crystal  space group  theory  K_0 [GPa]
VFe4  Fmmm  r2SCAN  172
silver copper tin telluride (AgCuSnTe3)  P2_1/m, No. 11  r2SCAN+rVV10  41